Calculated properties

1. vacuum-separated HfO₂ (111) slab containing 5 cation planes and constructed from the non-centrosymmetric orthorhombic structure (space group Pca2_1), polar axis c, with 1 × (O²⁻ added on the positive face and O²⁻ taken off on the negative face) per 45 Å² cell: one-shot HSE06 on r2SCAN+rVV10 orbitals and geometries (remark: not checked against measurements; the k-mesh can miss a band edge) electron affinity (from the bulk band edge, polarization's positive face) 1.38 eV, electron affinity (from the bulk band edge, polarization's negative face) 0.53 eV
2. freestanding Hf₀.₅Zr₀.₅O₂ membrane with (101) faces and 3 cation layers, derived from the tetragonal P42/nmc polymorph, indexed on a 3.6 × 3.6 × 5.2 Å cell, Hf and Zr in alternate planes, bare: HSE06 on r2SCAN+rVV10 geometries (remark: not checked against measurements; it may have no barrier to the lower form; only metastable; the k-mesh can miss a band edge) electron affinity (from the bulk band edge, face with the higher vacuum level) 2.39 eV, electron affinity (from the bulk band edge, face with the lower vacuum level) 2.36 eV
3. freestanding ZrO₂ membrane with (110) faces and 6 cation layers, derived from the tetragonal P42/nmc polymorph, indexed on a 3.6 × 3.6 × 5.2 Å cell, with 2 × (O replaced by 2 F) on each face per 26 Å² cell: HSE06 on r2SCAN+rVV10 geometries (remark: not checked against measurements; it may have no barrier to the lower form; only metastable; the k-mesh can miss a band edge) electron affinity (from the bulk band edge, face with the higher vacuum level) 3.38 eV, electron affinity (from the bulk band edge, face with the lower vacuum level) 3.25 eV